crystal & system & method & remark & result \\
\hline
graphene (free-standing) with a divacancy whose 4 rim atoms are O instead of C, plus one Se atom & - & RPBE-D3(0) on r²SCAN+rVV10 geometries & r2SCAN+rVV10 missed the one such barrier measured; bonds of the sheet break open; partly strain, at r2SCAN+rVV10's lattice constant & energy relative to the free atom (at the transition state for passing through) 0.96 eV \\
Ti-substituted Pbca ZrO2 (antipolar orthorhombic), Ti/(all cations) = 12.5% & in-plane lattice fixed to the polar phase's (001) plane at 0% biaxial strain, most stable orientation of this phase, one Zr28Ti4O64 special quasirandom structure & r²SCAN+rVV10 & not checked against measurements & shortest edge of the pseudocubic cell 4.985 Å; middle edge of the pseudocubic cell 5.017 Å; longest edge of the pseudocubic cell 5.260 Å \\